DFT results

Q: What does RPBE//rev-vdW-DF2 give for the reaction chd* → cyclo[CH2CHCHCHCHCH]* + H* on Mo(110) precovered with 2.3 (Cp) per nm² (1.75 nm² cell, chd: 1,3-cyclohexadiene) (remark: the clean surface's cell may differ in width)?
A: The change in apparent activation energy relative to the clean surface, both measured from the gas phase is 1.05 eV.

Task: estimate the optB88-vdW//rev-vdW-DF2 result for the reaction Ru(PhEt)(chd)* → Ru(cyclo[CH2CHCHCHCHCH])(PhEt)* + H* on Ru(10-15) precovered with 11.8 H per nm² (1.69 nm² cell, PhEt: ethylbenzene, chd: 1,3-cyclohexadiene) (remark: the same calculation in rev-vdW-DF2 missed its lab check on clean surfaces' barriers; the barrier may be too low, as DFT didn't follow the whole path).
Answer: change in apparent activation energy relative to the clean surface, both measured from the gas phase 2.03 eV

Q: What does r²SCAN+rVV10//rev-vdW-DF2 give for the reaction Rh(C2H4)2(Cp)* → Rh(cyclo[CCHCHCHCH])(C2H4)2* + H* on Rh(211) precovered with 7.9 O per nm² (slab cell with a surface area of 1.78 nm²) (remark: the same calculation in rev-vdW-DF2 missed its lab check on clean surfaces' barriers; the barrier may be too high, as the path starts above the reactants' lowest state; the clean surface was searched harder than the layer; the slab's lower magnetic state isn't used; the clean surface's value is doubtful)?
A: The change in apparent activation energy relative to the clean surface, both measured from the gas phase is 2.41 eV.

Task: estimate the RPBE//rev-vdW-DF2 result for the reaction SiH2Cl2* → SiH2Cl* + Cl* on Si-terminated NbSi2(10-12) precovered with 7.8 CH3O per nm² (slab cell with a surface area of 1.53 nm²) (remark: the surface itself rearranges; the layer rearranges into a higher form than its reference, and a lower one may exist; only an estimate, as no saddle converged; it binds differently on the clean surface; further bonds break past the saddle).
Answer: change in apparent activation energy relative to the clean surface, both measured from the gas phase 2.76 eV

Q: What does rev-vdW-DF2 give for the surface reaction SiH3Cl* → SiH2Cl* + H* on silicon-terminated tetragonal MoSi2(112) precovered with 2.4 (CH3)3CN/nm² (slab cell with a surface area of 1.65 nm²) (remark: this method missed its lab check on clean surfaces' barriers; the clean surface's cell may differ in width; it binds differently on the clean surface)?
A: The change in apparent activation energy relative to the clean surface, both measured from the gas phase is 0.26 eV.

Task: estimate the RPBE//rev-vdW-DF2 result for the reaction Ir(hfac)(CO)2* → Ir(CF3C(O)CC(CF3)O)(CO)2* + H* on Ir(111) precovered with 15.5 Zn per nm² (1.61 nm² cell, hfac: hexafluoroacetylacetonate) (remark: it binds differently on the clean surface).
Answer: change in apparent activation energy relative to the clean surface, both measured from the gas phase 2.52 eV

Q: What does rev-vdW-DF2 give for NiCl2(ads) → NiCl(ads) + Cl(ads) on NiSi2(111) (Si termination, I precoverage 6.1 nm⁻²) (slab cell with a surface area of 1.15 nm²) (remark: this method missed its lab check on clean surfaces' barriers; further bonds break past the saddle)?
A: The change in apparent activation energy relative to the clean surface, both measured from the gas phase is 0.27 eV.

Q: What does optB88-vdW//rev-vdW-DF2 give for the reaction SiH3Cl* → SiH2Cl* + H* on Ni/Si-terminated NiSi(111) precovered with 1.9 (Cp) per nm² (1.54 nm² cell) (remark: the same calculation in rev-vdW-DF2 missed its lab check on clean surfaces' barriers; the surface itself rearranges; it binds differently on the clean surface; the clean surface's cell may differ in width; the clean surface's value is doubtful)?
A: The change in apparent activation energy relative to the clean surface, both measured from the gas phase is 0.00 eV.

Task: estimate the RPBE//rev-vdW-DF2 result for the reaction SiH2I2* → SiHI2* + H* on Si-terminated CoSi2(111) precovered with 1.8 PF3 per nm² (slab cell with a surface area of 1.12 nm²) (remark: the clean surface's value is doubtful).
Answer: change in apparent activation energy relative to the clean surface, both measured from the gas phase 0.39 eV

Task: estimate the optB88-vdW//rev-vdW-DF2 result for SiH3Cl(ads) → SiH3(ads) + Cl(ads) on Si-terminated PtSi(011), axes b < a < c, at an Si precoverage of 15.8 nm⁻² (slab cell with a surface area of 1.58 nm²) (remark: the same calculation in rev-vdW-DF2 missed its lab check on clean surfaces' barriers; the search may have missed a lower arrangement of the layer; it binds differently on the clean surface).
Answer: change in apparent activation energy relative to the clean surface, both measured from the gas phase -0.01 eV

Q: What does optB88-vdW//rev-vdW-DF2 give for the reaction Si2H6* + Br* → SiH3SiH2* + HBr* on Si-terminated TaSi2(10-12) precovered with 7.9 Br per nm² (1.53 nm² cell) (remark: the same calculation in rev-vdW-DF2 missed its lab check on clean surfaces' barriers; the layer has a lower arrangement that the search missed; the barrier may be too high, as the path starts above the reactants' lowest state; the surface itself rearranges; the layer rearranges into a higher form than its reference, and a lower one may exist; may include a further rebuilding of the surface; the clean surface was searched harder than the layer; it binds differently on the clean surface)?
A: The change in apparent activation energy relative to the clean surface, both measured from the gas phase is 2.73 eV.